Simulation summary

Crystal; Symmetry; System; Theory; Remark; Calculated direct gap E_g,dir [eV]; observed
Pb7S4Se3; #160; -; PBE; -; 0.570; -
YGaAl2N4; #111; [110], [001] shear strain component = +3.6%; HSE06@PBE; -; 3.728; -
CdSeMoO6; -; nanosheet, +0.5% equibiaxial in-plane strain; HSE06@PBE; -; 5.079; -
YSb3Te6; #8; cell parameters taken from BiSb3Te6; PBE+D3(BJ); -; 0.304; -
In4S3Te3; #8; -; PBE+D3(BJ); doubtful: the gap is so narrow that the bands may be crossed or inverted; 0.191; -
BaSrZrHfO6; F-43m; -; HSE06@PBE; -; 5.298; -
MgSiO3; #12; (100) in-plane biaxial strain of +3%, no out-of-plane cell relaxation; PBE0@PBE; -; 7.195; unstrained MgSiO3 (enstatite, Pbca): band gap 8.8 eV (300 K, normal-incidence specular reflectance)
InGaPSb; #25; -; TASK; -; 0.341; -
SrLi4CTe; R3m; at 9 GPa; PBE; doubtful: the gap is so narrow that the bands may be crossed or inverted; 0.698; -
LiAgTa2O6; #146; (0001) in-plane biaxial strain of -1.5%, no out-of-plane cell relaxation; HSE06@PBE; -; 4.140; -
Sn2SSe; #31; (010) biaxial strain, ε = +1%; rev-vdW-DF2; -; 0.940; -
Mg3CdZn4O8; Pm; -; LDA; -; 1.047; -